Computed values

tetragonal NiAuMg2 in #123, biaxially strained by +1% in the (110) plane by DFT-PBE -> electronic density of states near the Fermi level (within about 0.2 eV) 0.470 states/eV per atom, average Fermi velocity 6.710 10⁵ m/s, strain energy 0.558 meV per atom, avg. in-plane stress (+ = tension) 0.571 GPa
cubic GaSb3N4 in #215 by DFT-r2SCAN -> electronic density of states near the Fermi level (within about 0.2 eV) 0.425 states/eV per atom